Calculations on CuAlCr4Se8 (space group F-43m, cubic) with DFT-r2SCAN yield a ΔE_hull of 0.0 meV/atom, a cohesion energy of 3.82 eV/atom and a crystallographic density Dx of 5.36 g/cm3.

With DFT-r2SCAN, we obtain for Sr3GeO5 (space group I4cm, tetragonal) a ΔE_hull of 24 meV/atom, a cohesion energy of 5.38 eV/atom and a crystallographic density Dx of 5.18 g/cm3.

Calculations on MgSiO3 (space group Pbca, orthorhombic) with DFT-r2SCAN yield a ΔE_hull of 0.0 meV/atom, a cohesion energy of 6.05 eV/atom and a crystallographic density Dx of 3.21 g/cm3. Experimentally, it has a density of 3.198 g/cm³ (enstatite (orthorhombic pyroxene), single crystal, 298 K).

With DFT-r2SCAN, we obtain for SrGa2O4 (space group P21/c) a ΔE_hull of 0.0 meV/atom, a cohesion energy of 5.15 eV/atom and a crystallographic density Dx of 4.89 g/cm3.